At the r²SCAN level, Fe4Sc3Ge4 in Immm shows a density of 6.16 g/cm³.

According to r²SCAN, PdNb3 in Cmmm has a states at the Fermi level of 0.80 per eV per atom.

At the r²SCAN+rVV10 level, C2H3Cl3GaN in Pnma shows an electrons per atom (filled shells, N 2p) of 3.6, a band centre from the valence band top (filled shells, N 2p) of -3.75 eV, an electrons per atom (filled shells, H 1s) of 0.6, a band centre from the valence band top (filled shells, H 1s) of -4.35 eV, an electrons per atom (filled shells, Cl 3p) of 5.4 and a band centre from the valence band top (filled shells, Cl 3p) of -0.90 eV.

According to r²SCAN, Al4RhLa in Pmma has a permittivity at 633 nm (ε1) of 3.7 and a permittivity at 633 nm (ε2) of 30.

At the r²SCAN level, La3SnO6 in Cmc21 shows a wavelength (dip in reflectance) of 580 nm and a reflectance (dip in reflectance) of 10 %.

According to r²SCAN, Ag3IrBa4 in Pm has a volume of 33.5 Å³ per atom.

At the r²SCAN level, UMgSr2S5 in Cmc2_1 shows an effective density of valence states at 300 K of 6.2e+19 per cm³, a distance to the next valence band of its spin of 0.00 eV and a distance to the valence top of the other spin of 1.54 eV.

At the r²SCAN+rVV10 shifted to the HSE06 gap level, Sn3AgK3Se8 in P4/nbm shows a refractive index at 589 nm (across c) of 2.70 and a refractive index at 589 nm (along c) of 3.19.

At the r²SCAN level, Cd4Cu7As in Pnnm shows a reflectance (450 nm) of 63 %, a reflectance (550 nm) of 65 %, a reflectance (633 nm) of 67 % and a reflectance (650 nm) of 68 %.

According to r²SCAN, USbN in P4/nmm has a computed band gap with spin-orbit coupling of 0.00 eV.

According to r²SCAN, Ag2InGaS4 in I-4 has a quadrupole coupling size (Ga) of 0.631 MHz, a highest NQR line (Ga) of 0.315 MHz, a field gradient Vzz (S) of -7.65 ×10²¹ V/m², a field gradient's asymmetry (S) of 0.86, a quadrupole coupling size (S) of 12.8 MHz and a highest NQR line (S) of 7.16 MHz.

At the r²SCAN+rVV10 level, C10H15NO3 in P2_1 shows an electron density of states mass of 4.2 m_e, an effective density of conduction states at 300 K of 2.2e+20 per cm³, a distance to the next conduction band of 0.00 eV, a hole mass of 10 m_e, a hole density of states mass of 6.7 m_e and an effective density of valence states at 300 K of 4.3e+20 per cm³.

At the r²SCAN+rVV10 level, ZrDySb in I4/mmm shows a largest spin moment within a sphere without 4f moments of 0.20 μB.

At the r²SCAN level, Al2Pt2CoCrTi2 in P-4m2 shows a site moments (Ti) of 0.17 μB, a site moments (Cr) of -0.97 μB and a site moments (Co) of 1.59 μB.

At the r²SCAN+rVV10 shifted to the HSE06 gap level, CdSrRbBr5 in C2/c shows an onset of direct absorption at 1 per μm of 4.67 eV, a computed onset above band gap of 0.07 eV, an onset of direct absorption at 10 per μm of 5.29 eV, a direct absorption at 589 nm of 0.00 per μm and an efficiency of an ideal solar cell 0.5 μm thick by direct absorption of 0.0 %.

At the r²SCAN level, Pd2MgThGe2 in P-3m1 shows a field gradient Vzz (Th) of -1.84 ×10²¹ V/m², a field gradient's asymmetry (Th) of 0.00, a quadrupole coupling size (Th) of 138 MHz, a highest NQR line (Th) of 41.5 MHz, a field gradient Vzz (Mg) of 0.32 ×10²¹ V/m² and a field gradient's asymmetry (Mg) of 0.00.

At the r²SCAN level, Au3PtCa2Ge4 in P-4m2 shows a colour CIELAB (L*) of 77, a colour CIELAB (a*) of 6, a colour CIELAB (b*) of 10 and a colour CIELAB (C*) of 12.

According to r²SCAN, Zn2Ba3Ge4 in C2/m has a wavelength (dip in reflectance) of 420 nm and a reflectance (dip in reflectance) of 40 %.

At the r²SCAN level, Ga3NiHf2 in Cm shows a computed band gap with spin-orbit coupling of 0.00 eV.

At the r²SCAN level, GaCo4La4 in C2/m shows an elastic constant (C46) of -1.4 GPa.

At the r²SCAN level, Ac2ErHoO6 in P2_1/c shows a hole mass (along a) of 2.2 m_e, a hole mass (along b) of 4.0 m_e and a hole mass (normal to the ab plane) of 4.8 m_e.

At the r²SCAN+rVV10 level, C30H18N6 in P-1 shows a mean Bader basin volume (C) of 9.9 Å³, a mean Bader basin volume (H) of 6.2 Å³ and a mean Bader basin volume (N) of 19.9 Å³.

At the r²SCAN level, Ga5MoHf2 in I4/mmm shows an energy of formation of -0.34 eV per atom.

At the r²SCAN level, Zn2MnSr2As2O2 in I4/mmm shows a quadrupole coupling size (Mn) of 99.6 MHz, a highest NQR line (Mn) of 29.9 MHz, a field gradient Vzz (Zn) of -1.05 ×10²¹ V/m², a field gradient's asymmetry (Zn) of 0.00, a quadrupole coupling size (Zn) of 3.09 MHz and a highest NQR line (Zn) of 0.926 MHz.